Calculated properties

formula & symmetry & method & result \\
\hline
Ca2Ni2Ge3 & Cmcm & r2SCAN & heat of formation -0.51 eV atom⁻¹ \\
Y2Ga intermetallic & No. 140 & r2SCAN & magnetization M 0.00 Bohr magnetons per atom \\
cesium potassium tin chloride (CsK2Sn2Cl7) & No. 44 & r²SCAN+rVV10 & valence-band separation Ev1 − Ev2 0.53 eV \\
K2Sc2As2O & No. 139 & r²SCAN shifted to the HSE06 gap & theoretical energy difference ΔE (absorption onset minus band gap) 0.16 eV; direct-transition absorption onset at α = 10 × 10⁴ cm⁻¹ 1.98 eV; α_direct at λ = 589 nm 13 per μm; theoretical maximum power conversion efficiency of a 0.5 μm thick solar cell from direct absorption 17.2 % \\